Computed values

- tetragonal Sb2InSn in No. 123, (001) biaxial strain, ε = -1%: r²SCAN-L average in-plane stress (tensile positive) -1.472 GPa
- monoclinic Pt5Yb in No. 8, (001) biaxial strain, ε = -2%: GGA-PBEsol average in-plane stress (tensile positive) -7.536 GPa
- tetragonal Pt2RhFe5 in No. 139, +2% biaxial strain parallel to (001), zero out-of-plane strain: GGA-PBEsol average in-plane stress (tensile positive) 7.090 GPa
- tetragonal PdCaBN in No. 129, (110) biaxial strain, ε = +1%: rMS-RPBEl average in-plane stress (tensile positive) 2.713 GPa
- tetragonal Al4Co3 in No. 139, (001) biaxial strain, ε = +1.5%: GGA-PBEsol average in-plane stress (tensile positive) 2.875 GPa
- K3NaNb4O12 in Im-3m, -3.6% biaxial strain in the (111) plane: r²SCAN average in-plane stress (tensile positive) -13.46 GPa
- cubic terbium monotelluride in No. 225, +2% biaxial strain parallel to (110), zero out-of-plane strain: GGA-PBEsol average in-plane stress (tensile positive) 2.262 GPa
- tetragonal ZnSc2Sb4 in No. 115, (001) biaxial strain, ε = +1.6%: vdW-DF2 average in-plane stress (tensile positive) 0.966 GPa